Computed values

Crystal, Case, Method, Remark, 0 K thermochemical threshold energy [eV]
gas-phase dissociative ionization e⁻ + FeCpEt(CO) → FeEt(CO)⁺ (rearranged) + Cp + 2 e⁻, -, r2SCAN-D4//ωB97X-D3(BJ), not checked against measurements; a ground state's spin is unsure, 10.60
gas-phase dissociative electron attachment e⁻ + i-Si4H10 → Si(SiH3)3 + H⁻, -, CCSD(T)//ωB97X-D3(BJ), not checked against measurements, 2.85
gas-phase dissociative electron attachment e⁻ + BMe2(PH3) → BMe(PH3) + CH3⁻, -, PBE0-D3(BJ)//ωB97X-D3(BJ), not checked against measurements; a ground state's spin is unsure, 3.91
gas-phase negative ion formation via e⁻ + GeBr2I → GeBr2 + I⁻, -, PBE0-D3(BJ)//ωB97X-D3(BJ), not checked against measurements, -1.93
gas-phase negative ion production via e⁻ + CF2=CH → C2HF + F⁻, "parent molecule: 2,2-difluorovinyl radical", CCSD(T)//ωB97X-D3(BJ), not checked against measurements, -0.71
the gas-phase dissociative ionization e⁻ + ZnCl2(C2H4) → ZnCl2 + C2H4⁺ + 2 e⁻, -, PBE0-D3(BJ)//ωB97X-D3(BJ), not checked against measurements, 10.56
gas-phase dissociative ionization e⁻ + Al(NEtMe2) → Al⁺ + NEtMe2 + 2 e⁻, -, ωB97M-V//ωB97X-D3(BJ), "not checked against measurements; unsure, as CCSD(T) disagrees", 6.24
the gas-phase dissociative electron attachment e⁻ + GaMe(AsH3) → Ga(AsH3) + CH3⁻, -, CCSD(T)//ωB97X-D3(BJ), not checked against measurements, 2.58
the gas-phase dissociative electron attachment e⁻ + Hf(NMe2)2(OH)2 → Hf(NMe2)(OH)2 + NMe2⁻, -, r2SCAN-D4//ωB97X-D3(BJ), not checked against measurements, 3.29
gas-phase DEA process e⁻ + Cu(O2CH) → Cu + O2CH⁻, -, CCSD(T)//ωB97X-D3(BJ), not checked against measurements, 0.28
dissociative attachment process e + LaCl3 → Cl + LaCl2⁻ in the gas phase, -, ωB97M-V//ωB97X-D3(BJ), not checked against measurements, 4.11
reaction TaF5(AsH3)(g) + e⁻ → TaF4(AsH3)⁺(g) + F(g) + 2e⁻, -, r2SCAN-D4//ωB97X-D3(BJ), not checked against measurements, 12.81
the gas-phase dissociative ionization e⁻ + AlCl3(NCMe) → AlCl3 + MeCN⁺ + 2 e⁻, NCMe: acetonitrile, B2GP-PLYP-D3(BJ)//ωB97X-D3(BJ), not checked against measurements, 13.33
reaction BFCl2(g) + e⁻ → BFCl⁺(g) + Cl⁻(g) + e⁻, -, PBE0-D3(BJ)//ωB97X-D3(BJ), not checked against measurements, 9.55
gas-phase O⁺ formation via e⁻ + CoO → Co + O⁺ + 2e⁻, -, ωB97M-V//ωB97X-D3(BJ), not checked against measurements; the double hybrid and the other functionals disagree, 17.85
dissociative ionization of gaseous CBr2 into CBr + Br⁺ + 2 e⁻ by electron impact, -, PBE0-D3(BJ)//ωB97X-D3(BJ), -, 14.50
gas-phase Br⁺ formation via e⁻ + VBr → V + Br⁺ + 2e⁻, -, B2GP-PLYP-D3(BJ)//ωB97X-D3(BJ), "not checked against measurements; includes a large, rough spin-orbit shift; a ground state's spin is unsure", 15.26
the gas-phase ion-pair formation e⁻ + C2F4 → CF2⁺ + CF2⁻ + e⁻, parent molecule: tetrafluoroethylene, B2GP-PLYP-D3(BJ)//ωB97X-D3(BJ), not checked against measurements, 13.98
the gas-phase dissociative ionization e⁻ + Ni(OMe) → Ni⁺ + OCH3 + 2 e⁻, -, ωB97M-V//ωB97X-D3(BJ), not checked against measurements; the double hybrid and the other functionals disagree, 10.28
gas-phase dissociative electron attachment e⁻ + SiMe3(O2CH) → SiMe2(O2CH)⁻ (rearranged) + CH3, -, CCSD(T)//ωB97X-D3(BJ), not checked against measurements, 2.45
the gas-phase dissociative electron attachment e⁻ + RuO2(OH)2 → RuO(OH)2⁻ + O, -, CCSD(T)//ωB97X-D3(BJ), not checked against measurements; some of this molecule's thresholds have a large triples correction, 2.19
dissociative ionization of gaseous SbS2 into SbS + S⁺ + 2 e⁻ by electron impact, -, ωB97M-V//ωB97X-D3(BJ), not checked against measurements, 12.72
gas-phase dissociative ionization e⁻ + RhMeF2 → RhMeF + F⁺ + 2 e⁻, -, r2SCAN-D4//ωB97X-D3(BJ), not checked against measurements, 21.95
gas-phase dissociative ionization e⁻ + Ta(NtBu)F2 → TaF2 + NtBu⁺ (rearranged) + 2 e⁻, -, PBE0-D3(BJ)//ωB97X-D3(BJ), not checked against measurements; a ground state's spin is unsure, 11.74